HSE06 run on Li2MnSiSe4 (I-42m, tetragonal), +0.75% (001) biaxial strain finished: calculated band gap = 3.02 eV
rev-vdW-DF2 run on VTi2Pt2S10 (P-3m1, trigonal), in the unit cell of VSn2Pt2S10 finished: magnetic moment = 0.07 μB per atom
GGA-PBEsol run on Ag5Al3 (P3m1, trigonal) finished: density = 7.862 g/cm³, mean distance to the nearest neighbour = 2.776 Å, lattice constant a = 2.899 Å, lattice constant c = 18.00 Å, mean distance from the Ag site to its 12 nearest neighbours = 2.863 Å
TPSSh run on Sc2MnTeO8 (Cmmm, orthorhombic), alternating spin-up and spin-down (001) planes finished: largest spin moment on one atom = 2.856 μB, median energy of the optical transitions = 7.352 eV
GGA-PBEsol run on FeCoNi14 (Amm2, orthorhombic) finished: density of states within about 0.4 eV of the Fermi level = 1.378 states/eV per atom, spin polarisation near the Fermi level = -61.19 %, largest spin moment on one atom = 2.680 μB
HSE06 run on ScBiO4 (Cmmm), at 2 GPa finished: calculated smallest direct gap = 2.005 eV, hole mass (harmonic mean over directions) = 1.578 m_e
GGA-PBEsol run on Y4SeO2 (R-3m) (remark: without LO-TO splitting) finished: highest zone-center phonon = 342 cm⁻¹
LDA run on ZrGe (Pnma), at 2 GPa finished: density of states within about 0.2 eV of the Fermi level = 0.247 states/eV per atom
HSE12s run on MoOs3 (Pmmn), -0.75% biaxial strain in the (100) plane finished: density of states within about 0.2 eV of the Fermi level = 0.646 states/eV per atom, energy relative to the unstrained cell = 3.975 meV/atom, mean in-plane stress, positive in tension = -6.195 GPa
r²SCAN run on rocksaline MgWN2 finished: formation energy = -1.08 eV per atom
GGA-PBEsol run on AlNi2Cu5 (C2/m, monoclinic) finished: volume = 11.3 Å³ per atom
GGA-PBEsol run on FePdB2 (Imma, orthorhombic), alternating spin-up and spin-down (010) planes finished: magnetic moment = 0.00 μB per atom
GFN1-xTB (tight binding) run on NbWMoSe6 (Cm, monoclinic), ε_biax = -3% in the (010) plane, all other strains zero finished: density of states within about 0.2 eV of the Fermi level = 0.776 states/eV per atom
MACE-MPA-0 (machine-learned potential) run on CdAuP (P6_3/mmc, hexagonal) finished: formation energy = 0.15 eV per atom
r2SCAN+D3(BJ) run on hexagonal GaS, +1.5% [11-20] uniaxial strain finished: electron effective mass = 0.45 electron masses
r²SCAN run on Nb2CoSb (P21/m) finished: bulk modulus = 148 GPa